{"formula": "nitrogen trifluoride", "sg": "I-43m, cubic", "xc": "rev-vdW-DF2", "volume [Å³ per atom]": 16.2}